First-principles data

Compound, Symmetry, System, Theory, Remark, Result
ZrTi2Sn2S10, "P3m1, #156", "P substitutional on S (site 6 of 10), 1 in 30", r2SCAN+D3(BJ), doubtful, net spin moment of the cell 1 μB; largest spin moment on one atom 0.288 μB
Sc3CoCu2, Cmmm, "(010) surface, 20.2 Å film", HSE12s, doubtful: it includes the strain energy of another functional's geometry, surface energy 1.3 J/m²
ScHfN2, "P63/mmc, #194", "neutral Sc on the Hf site, 32-atom cell, from the pure elements", r2SCAN+SOC, doubtful: it includes the strain energy of another functional's geometry, formation energy -0.5 eV
TiCuAl6, "P4/mmm, #123", "neutral B at an interstitial site, 32-atom cell", LDA, -, density of states within about 0.4 eV of the Fermi level 0.490 states/eV per atom
LaNiGe2, Cmcm, "(001) surface, 4.2 Å film", r2SCAN, -, mean distance to the nearest neighbour 2.536 Å; distance between the film's outermost nuclei 2.324 Å; shortest distance between two atoms 2.332 Å
CoPtNi2(100), "I-4m2, #119", 9.0 Å film, rev-vdW-DF2, -, work function 5.3 eV
monoclinic Y2O3, C2/m, "Ta substituting for Y (site 2 of 3), 1 in 18", HSE06, doubtful: it includes the strain energy of another functional's geometry, substitution energy 5.2 eV
TiRu6Si5, C2/m, "neutral Si vacancy (site 3 of 3), 36-atom cell, from the pure elements", r2SCAN+SOC, doubtful: it includes the strain energy of another functional's geometry, formation energy 0.8 eV